Formula & Space group & Case & Functional & sum of In atomic spin populations [electrons] & sum of Na atomic spin populations [electrons] & sum of P atomic spin populations [electrons] \\
\hline
zinc-blende InP & F-43m & Na on In's site, charge -1, spin 1/2, about C3v symmetry & hybrid DFT (HSE06) & 0.00 & 0.06 & 0.94 \\